Calculated properties

Crystal & Space group & Theory & ΔE$_f$ [eV atom⁻¹] & expt. \\
\hline
Ag2Na2Se4U & C2/m, no. 12 & r²SCAN & -1.07 & - \\
orthorhombic cesium sulfide & No. 62 & r²SCAN+rVV10 & -1.28 & formation enthalpy -339 kJ/mol (298 K) \\
trigonal Ba$_3$InNb$_2$O$_9$ & No. 164 & r²SCAN & -2.95 & - \\
V5WMn6 & Cmmm & r²SCAN & -0.13 & - \\
hexagonal LaPt$_4$B & No. 191 & r²SCAN & -0.89 & - \\
tetragonal LuPd$_2$Si$_2$ & No. 139 & r²SCAN & -0.91 & - \\
tetragonal VFeRh$_2$ & No. 123 & r²SCAN & -0.35 & - \\
orthorhombic KAgAmTe$_3$ & No. 63 & r²SCAN+rVV10 & -0.94 & - \\